DFT results

Formula  System  Method  Remark  E − E_wz [meV per formula unit]
cubic zinc-blende AlN with 4.17% of the cations substituted by Ca and 2.08% by Ta  stress-free, one quasi-random Al45Ca2TaN48 cell  r²SCAN+rVV10  not checked against measurements  68.2